- Sr₂SnSi₂ [P2/m, No. 10]: DFT (PBEsol) DOS within ~0.4 eV of E_F 0.417 states/eV per atom, highest zone-center phonon frequency of the computed cell 426.3 cm-1
- ordered Hf₁.₅Ti₀.₅Pd [P4mm, No. 99]: HSE06 hybrid DFT DOS within ~0.4 eV of E_F 0.545 states/eV per atom
- Ca₂PdPtGa₄Sn₂ [Amm2, No. 38]: r2SCAN meta-GGA DOS within ~0.4 eV of E_F 0.331 states/eV per atom, highest zone-center phonon frequency of the computed cell 214.2 cm-1, energy relative to the composition-weighted average of CaPdGa₂Sn and CaPtGa₂Sn in their I4mm forms 0.635 meV per atom
- TiIr [Cmmm, No. 65]: DFT-LDA DOS within ~0.4 eV of E_F 0.796 states/eV per atom
- TaVPt₂ [P4/mmm, No. 123]: HISS DOS within ~0.4 eV of E_F 0.331 states/eV per atom, highest zone-center phonon frequency of the computed cell 263.2 cm-1, energy relative to the composition-weighted average of VPt and TaPt in their P4/mmm forms -76.31 meV per atom
- Ta₃Ir₆CuAu₂ [Immm, No. 71]: DFT (PBEsol) DOS within ~0.4 eV of E_F 0.619 states/eV per atom, G_Hill 131.2 GPa, aggregate Young's modulus Y (VRH) 342.9 GPa, highest zone-center phonon frequency of the computed cell 198.8 cm-1, energy relative to the composition-weighted average of TaIr₂Cu and TaIr₂Au in their I4/mmm forms 1.127 meV per atom, VRH Poisson's ratio 0.306
- TiNbSe₄ [P2/m, No. 10]: r²SCAN+D3(BJ) DOS within ~0.4 eV of E_F 0.494 states/eV per atom, highest zone-center phonon frequency of the computed cell 314.7 cm-1
- Zr₃TiSe₂Te₆ [P2/m, No. 10]: r²SCAN+D3(BJ) DOS within ~0.4 eV of E_F 0.296 states/eV per atom
- Ni₂InSn [P4/mmm, No. 123]: DFT-LDA DOS within ~0.4 eV of E_F 0.348 states/eV per atom
- Ba2Zr2AsP [Imma]: HSE03 DOS within ~0.4 eV of E_F 0.664 states/eV per atom
- NiBiIn₄ [P4/mmm, No. 123]: WC DOS within ~0.4 eV of E_F 0.494 states/eV per atom
- MgSn₂O₃ [Pmm2, No. 25], constrained to the MgZn₂O₃ lattice: r2SCAN meta-GGA DOS within ~0.4 eV of E_F 0.175 states/eV per atom